Computed values

| compound | symmetry | method | incompressibility [GPa] |
|---|---|---|---|
| PtIrMo6 | Pm-3 | MACE-MPA-0 (machine-learned potential) | 295 |